First-principles data

With DFT-HSE06, we obtain for a missing indium atom in bixbyite indium(III) oxide in Ia-3 (charge +2, spin 3/2, on the In site with 6 O at a mean 2.19 Å, about C2 symmetry, nucleus: In with 5 O at 2.10 to 2.19 Å, 4.57 Å from the atom with the most spin, mean of 2 alike) (remark: a lower, rearranged state exists; the state is in doubt; the ground state is unsure; the isotropic part lacks core polarization) a principal ¹¹⁵In hyperfine coupling constant of smallest magnitude of -9.25 MHz, an indium-115 hyperfine tensor eigenvalue with the second-largest absolute value of -9.91 MHz and a largest-magnitude principal value of the ¹¹⁵In hyperfine tensor of -10.2 MHz.